DFT results

Q: What does LDA give for 5L WSe2 (AbA BcB AbA BaB AbA) (site letters run upward through the stack, cations lowercase and anions uppercase) (remark: not checked against measurements; the LDA lacks long-range dispersion)?
A: The interlayer binding energy per unit area per interface is 12.93 meV/Å^2.